With DFT-r2SCAN, we obtain for half-Heusler NbIrGe an enthalpy of formation of -0.75 eV/atom.
Calculations on Mn2B2Si (Cmmm) with DFT-r2SCAN yield a lattice parameter a of 2.894 Å, a lattice constant b of 10.64 Å, a unit cell dimension c of 2.711 Å, a calculated density of 6.348 g/cm^3, a nearest-neighbor distance averaged over all atoms of 1.980 Å and a minimum first-shell coordination distance d$_{min}$ of Si of 2.193 Å.